Sn3Ti2 (Cmce), (010) surface plane; PET-MAD; ΔE_ads of undissociated CH4 (relaxed and computed with an ML potential): -0.32 eV